Relaxed structures from a DFT study of gaseous Se(NH2)(NEt2); name: amido(diethylamido)selenium

They can include metastable forms and fragments. An ion may have rearranged or come apart. Learned potentials proposed many of the starting structures.

The neutral form of Se(NH2)(NEt2) (4 C, 12 H, 2 N and 1 Se atoms, singlet), relaxed in ωB97X-D3(BJ):
19
pbc="F F F"
Se -0.422 0.771 1.59
N 0.091 2.424 0.991
H -0.471 2.779 0.229
H 1.077 2.5 0.784
C -2.48 -0.319 -0.675
C -0.996 -0.159 -0.974
N -0.137 -0.382 0.193
C 1.269 -0.563 -0.181
C 2.124 -1.141 0.938
H -2.838 0.448 0.028
H -2.676 -1.306 -0.228
H -3.064 -0.232 -1.605
H -0.801 0.834 -1.433
H -0.7 -0.905 -1.731
H 1.711 0.386 -0.552
H 1.281 -1.258 -1.037
H 1.691 -2.085 1.302
H 2.199 -0.451 1.791
H 3.142 -1.341 0.569

The cation of Se(NH2)(NEt2) (4 C, 12 H, 2 N and 1 Se atoms, charge +1, doublet), relaxed in ωB97X-D3(BJ):
19
pbc="F F F"
Se 0.925 0.956 1.623
N -0.283 2.267 1.651
H -0.887 2.263 2.464
H 0.099 3.183 1.45
C -2.09 -0.498 0.236
C -0.95 0.251 -0.452
N 0.324 0.011 0.225
C 1.163 -1.128 -0.164
C 1.966 -0.834 -1.429
H -2.237 -0.134 1.264
H -1.903 -1.582 0.27
H -3.022 -0.331 -0.324
H -1.14 1.332 -0.456
H -0.818 -0.085 -1.491
H 0.493 -1.992 -0.3
H 1.834 -1.364 0.678
H 2.645 0.018 -1.275
H 1.311 -0.615 -2.286
H 2.57 -1.717 -1.684

The anion of Se(NH2)(NEt2) (4 C, 12 H, 2 N and 1 Se atoms, charge -1, doublet), relaxed in ωB97X-D3(BJ):
19
pbc="F F F"
Se -0.314 1.011 1.402
N -0.255 3.038 1.787
H -0.874 3.482 1.111
H 0.683 3.354 1.55
C -2.421 -0.684 -0.673
C -0.971 -0.438 -1.08
N -0.059 -0.566 0.039
C 1.312 -0.634 -0.426
C 2.272 -1.088 0.67
H -2.719 0.039 0.101
H -2.531 -1.697 -0.252
H -3.099 -0.584 -1.54
H -0.894 0.563 -1.57
H -0.689 -1.177 -1.863
H 1.664 0.343 -0.837
H 1.373 -1.353 -1.273
H 1.981 -2.086 1.04
H 2.228 -0.388 1.517
H 3.31 -1.137 0.295
